DFT results

Crystal  System  Functional  Remark  Total IR int. of their str. modes (after step, out-of-plane E-field) [km/mol]
Si(100)-(2×1) with coadsorbed OH and H (one pair per dimer, all OH along one edge of the dimer row)  cell's unreacted O-H bonds (2, held in place) around the step O-H* + Hf(NEtMe)4 → O-Hf(NEtMe)3* + HNEtMe, 1.2 nm² per periodic cell  PBEsol Born charges  not checked against measurements; the product may have lower forms; rough, from few k-points  13